Simulation summary

BaRh2GeAs (I4mm, tetragonal) ((001) plane strained biaxially by -1.5%) was studied in GGA-PBEsol, where its volume equals 21 Å³ per atom.
Within PET-MAD-S 1.6 (machine-learned potential), Mo4SnGeC2 (P-6m2, hexagonal) is found to have a volume of 14 Å³ per atom.